crystal, space group, case, method, density of states within about 0.4 eV of the Fermi energy [states/eV per atom]
Si2GeSn, R-3m, "Co substituting for Si (next to 3 Ge and 1 Sn), 1 in 16", DFT-PBEsol, 0.186
Sc3RuAl2 intermetallic, #123, "Fe at the Ru position (Fe_Ru), 1 out of 4", HSE12, 0.242
La2AuZn4Al3 intermetallic, #115, "Si at the Al position (Si_Al) (5-fold site), 1 out of 12", DFT (r2SCAN), 0.424
Zr4NiGa intermetallic, #97, "Zn at the Ni position (Zn_Ni), 1 out of 4", DFT-PBEsol, 1.124
Ti5Te4, I4/m, "Cl substituting for Te, 1 in 12", DFT (r2SCAN), 0.799
ordered LaPd2Ge1.5Si0.5, #115, "Ag at the Pd position (Ag_Pd) (site 1 of 3), 1 out of 16", DFT (r2SCAN), 0.475
Ti5Ge2Si, #69, "neutral Ge on the Ti site (Ge_Ti) (14-fold site), simulation box of 32 atoms", DFT-PBEsol, 0.917
HfZrNi2Ge4, P4mm, "Y substituting for Zr, 1 in 4", r2SCAN+rVV10+SOC, 0.578